{"compound": "RbBeCl3", "space_group": "Cmc21", "method": "DFT-HSE06", "a-axis length [Å]": 6.975, "b lattice parameter [Å]": 14.29, "c lattice constant [Å]": 5.761, "theoretical density [g/cm3]": 2.323, "mean nearest-neighbour (NN) spacing [Å]": 2.278, "minimum atomic pair distance r_min [Å]": 1.980}